{"formula": "ScY₃Sb₂", "sg": "#71", "xc": "r2SCAN+rVV10", "n(Y 4d) per atom summed over filled states": 2.2, "yttrium 4d band centre (filled states only, Fermi level at zero) [eV]": -1.88, "n(Sc 3d) per atom summed over filled states": 1.9, "scandium 3d band centre (filled states only, Fermi level at zero) [eV]": -1.26, "n(Sb 5s) per atom summed over filled states": 1.5, "antimony 5s band centre (filled states only, Fermi level at zero) [eV]": -9.98}
{"formula": "Sc6PdAu5", "sg": "Cmmm", "xc": "r2SCAN meta-GGA", "reflectance (λ = 450 nm) [%]": 26, "reflectance (λ = 550 nm) [%]": 29, "reflectance (λ = 633 nm) [%]": 52, "reflectance (λ = 650 nm) [%]": 55}
{"formula": "AuPdYbSi₂", "sg": "#119", "xc": "r2SCAN meta-GGA", "n(Yb 5d) per atom summed over filled states": 2.0, "ytterbium 5d band centre (filled states only, Fermi level at zero) [eV]": -3.96, "n(Yb 4f) per atom summed over filled states": 13.7, "ytterbium 4f band centre (filled states only, Fermi level at zero) [eV]": -0.33, "n(Pd 4d) per atom summed over filled states": 9.3, "palladium 4d band centre (filled states only, Fermi level at zero) [eV]": -3.65}
{"formula": "K₂PtC₄N₄Cl₂", "sg": "#14", "xc": "r2SCAN meta-GGA", "electron effective mass along [010] [m_0]": 1.7, "electron effective mass along a direction 3° from [001] [m_0]": 3.6, "electron eff. mass (3° off the (100) normal) [m_0]": 6.9}
{"formula": "Al₇Ca₆", "sg": "#166", "xc": "r2SCAN meta-GGA", "electronic DOS at the Fermi energy [per eV per atom]": 0.54}
{"formula": "Ba2Bi3", "sg": "Pnna", "xc": "r2SCAN+rVV10", "mean Bader charge on barium atoms [e]": 1.25, "mean Bader charge on bismuth atoms [e]": -0.83}
{"formula": "Ni₂La₂I", "sg": "#187", "xc": "r2SCAN+rVV10", "modulus of the iodine nuclear quadrupole coupling e²Qq/h [MHz]": 187, "highest I NQR frequency [MHz]": 56.1}
{"formula": "K2FeP2S6", "sg": "P21/c", "xc": "r2SCAN meta-GGA", "barycentre of the filled part of the S 3p band referenced to the valence band edge Ev [eV]": -3.00}